{"formula": "Se3S", "sg": "C2", "xc": "r2SCAN+rVV10", "net magnetization [μ_B/atom]": 0.0}
{"formula": "Bi4Ge5OsO18", "sg": "P1", "xc": "r2SCANh", "net magnetization [μ_B/atom]": 0.0}